Au7Cu2 [P-31m], Pd substituting for Au (next to 6 Au and 6 Cu), 1 in 21
functional: DFT-r2SCAN
unit-cell parameter a: 4.960 angstrom
unit cell dimension c: 6.876 angstrom
mean distance between the dopant and its 12 nearest neighbours: 2.788 angstrom
change in average atomic volume: -0.659 %

Ba2Sr3Al5Sn [P-6m2], Zn substituting for Al (3-fold site), 1 in 20
functional: DFT-r2SCAN
unit-cell parameter a: 5.916 angstrom
unit cell dimension c: 10.95 angstrom
mean distance between the dopant and its 3 nearest neighbours: 2.643 angstrom
change in average atomic volume: -0.266 %